According to HISS, the (010) surface of AgAuS2 (space group C2/m) (5.4 Å film) has a computed energy gap of 0.0 eV.
At the DFT-PBEsol level, Fe$_{2}$Cs$_{2}$I$_{5}$Br (space group Cm) (remark: doubtful: the gap is so narrow that the bands may be crossed or inverted) shows a computed energy gap of 0.1 eV.
According to DFT (LDA), a (010)-oriented KHO surface (space group P2$_{1}$/c) (9.8-Å-thick slab) has a computed energy gap of 3.0 eV.
According to HISS+SOC, a film with its surfaces parallel to the (001) planes of InAu (approximately 13 Å thick, with Pd on the outermost In sites) has a computed energy gap of 0.0 eV.
At the r2SCAN-L level, hexagonal close-packed Y shows a computed energy gap of 0.0 eV. Experiment gives it a band gap of 0 eV (α, a metal, no gap).
According to sX-LDA, the (11-20) surface of RbGeSbBr6 (space group P312) (10.8 Å film) has a computed energy gap of 2.7 eV.
At the DFT-PBEsol level, GaIn$_{4}$P$_{2}$Sb$_{3}$ (space group C2) (remark: doubtful: it relaxed to a cell whose proportions differ from the given one's by over 8%) shows a computed energy gap of 0.0 eV.
At the MVS level, a (001)-oriented Ir$_{4}$LaGe$_{6}$ surface (space group I$\bar{4}$2m) (13.4-Å-thick slab) shows a computed energy gap of 0.0 eV.
According to MS2, HfS$_{2}$Cl$_{2}$ (space group C2/m) has a computed energy gap of 1.8 eV.
At the DFT (r2SCAN) level, a (11$\bar{2}$0)-oriented RhTi$_{2}$N surface (space group R$\bar{3}$m) (4.4-Å-thick slab) shows a computed energy gap of 0.0 eV.
According to DFT (r2SCAN), a film with its surfaces parallel to the (100) planes of MoZrHf (approximately 8 Å thick, with Nb on the outermost Zr sites) has a computed energy gap of 0.0 eV.
According to hybrid DFT (HSE06), Sc$_{2}$CF$_{2}$ MXene has a computed energy gap of 1.9 eV.